Calculations on Sc4Se3STe2 (C2) (-2% biaxial strain in the (010) plane) with PBEsol (remark: doubtful) yield an average high-frequency dielectric constant of 12.65 and a zero-frequency electronic refractive index (directional average) of 3.557.
With PBEsol, we obtain for Ba2Mg (I4/mmm) a resistivity ρ at 300 K of 53.0 μΩ·cm.
With LDA, we obtain for BIn3N2P2 (P-4m2) ((001) biaxial strain, ε = -0.75%) a theoretical energy gap of 0.00 eV.
Calculations on Br2Cl3IRb2S (Fmm2) with MACE-MPA-0+D3(BJ) (machine-learned potential) yield an enthalpy of formation of -1.16 eV per atom.
Calculations on Sr2IrRhIn4 (Amm2) with r2SCAN+rVV10 yield a theoretical energy gap of 0.00 eV.
With PBEsol, we obtain for L12 NbRu3 (Pm-3m) (-1.6% biaxial strain in the (111) plane) a theoretical energy gap of 0.00 eV. As measured, unstrained NbRu3 (phase not stated) has a band gap of 0 eV (a metal, no gap).
Calculations on aluminum orthovanadate (AlVO4) (F-43m) with PBEsol yield an effective mass of electrons of 3.35 m_0.
Calculations on AgO4Sr2 (I4/mmm) with MACE-MPA-0 (machine-learned potential) (remark: without LO-TO splitting) yield a highest-frequency Γ mode without LO–TO splitting of 545 cm⁻¹.
With PBEsol, we obtain for CoNiZr2 (P2_1/m) ((001) biaxial strain, ε = +0.5%) (remark: without LO-TO splitting) a highest-frequency Γ mode without LO–TO splitting of 221 cm⁻¹.
With HISS, we obtain for ScInN (R-3m) a volume per atom of 20.2 Å³ per atom.
With PBEsol, we obtain for WRu2Ga (P4/mmm) a lowest zone-center optical phonon frequency (negative if imaginary) of 156.9 cm⁻¹.
Calculations on AsIn4PSb2 (I-4) with r2SCAN (remark: doubtful: the gap is so narrow that the bands may be inverted) yield an effective mass of electrons of 0.02 m_0.
Calculations on Pb3PO4F3 (P1) with PBEsol yield an effective mass of electrons of 0.91 m_0.
With PET-OMAD-S (machine-learned potential), we obtain for AsGa3PSb (Imm2) a bulk modulus K of 63 GPa.
Calculations on NbS4Te2W2 (Cm) (under 1.5 GPa) with optB88-vdW yield an electronic DOS in a window of about ±0.2 eV centered on the Fermi energy of 0.415 states/eV per atom.
With PBEsol, we obtain for Ru3Ti5 (P4/mmm) a lowest zone-center optical phonon frequency (negative if imaginary) of 86.00 cm⁻¹, a phonon-limited basal-plane resistivity at 300 K of 12.19 μΩ·cm, a phonon-limited electrical resistivity ρ_c at 300 K of 55.86 μΩ·cm, an electron-phonon coupling constant λ of 0.272 and an electron MFP at 300 K of 8.507 nm.
With TPSSh, we obtain for Ca2Hf3O8 (C2/m) ([100], [010] shear strain component = +1.5%) a theoretical energy gap of 5.24 eV.
With PET-OMat-S (machine-learned potential), we obtain for ordered ScP0.25As0.75 (Cmmm) (+3% strain applied along the [010] axis) (remark: without LO-TO splitting) a highest-frequency Γ mode without LO–TO splitting of 283 cm⁻¹.
With HISS, we obtain for Ca4TaNbN6 (C2) a bulk modulus K of 132 GPa.
With PBEsol, we obtain for K2Pd3Se4 (Fmmm) a polycrystalline transverse sound velocity of 1.250 km/s and a Debye temperature from elastic constants of 143.0 K.
With r2SCAN+D3(BJ), we obtain for AsS3Zn (C2/m) a lowest zone-center optical phonon frequency (negative if imaginary) of 52.65 cm⁻¹.
Calculations on CrB-type niobium monoboride with vdW-DF3-opt2 yield an electronic DOS in a window of about ±0.2 eV centered on the Fermi energy of 0.248 states/eV per atom and an average electron speed at the Fermi level of 5.647 10⁵ m/s.
Calculations on Se2TeY2 (Immm) with PET-OMAD-S (machine-learned potential) (remark: without LO-TO splitting) yield a highest-frequency Γ mode without LO–TO splitting of 195 cm⁻¹.
Calculations on FeMn2Si (F-43m) with HSE06 (remark: not the ground state) yield an electronic DOS in a window of about ±0.2 eV centered on the Fermi energy of 0.511 states/eV per atom, a spin polarization around the Fermi energy of -57.65 % and a maximum local spin moment of 4.061 Bohr magnetons.